Calculated properties

formula  symmetry  case  method  remark  substitution energy E_sub [eV]
wurtzite MgTe  P63mc  Ti substituting for Mg, 1 in 24  HSE  -  0.82
SrNbNO2  P4mm, No. 99  N-site Si (Si(N)), substituted fraction x = 1/8  SCAN+rVV10  doubtful: it includes the strain energy of another functional's geometry  5.99
SrTiP2O8  C2/c, No. 15  P-site As (As(P)), substituted fraction x = 1/8  mBEEF  doubtful: it includes the strain energy of another functional's geometry  4.32
Cs3PtO4  I4/mmm, No. 139  O-site N (N(O)), substituted fraction x = 1/16  LDA  doubtful: it includes the strain energy of another functional's geometry  3.23
TaN  P-62m, No. 189  Ta-site Ga (Ga(Ta)) (6-fold site), substituted fraction x = 1/18  PET-OMat-S (machine-learned potential)  -  4.11
NbAu2  Cmcm  Li substituting for Au, 1 in 24  r2SCAN+SOC  doubtful: it includes the strain energy of another functional's geometry  0.21
Mg2Y3Au2AgIn  Cm, No. 8  Au-site Pt (Pt(Au)), substituted fraction x = 1/6  r2SCAN+SOC  doubtful: it includes the strain energy of another functional's geometry  -0.62
AsSe2  C2/m, No. 12  Se-site P (P(Se)) (site 3 of 4), substituted fraction x = 1/24  r2SCAN+D3(BJ)  -  0.66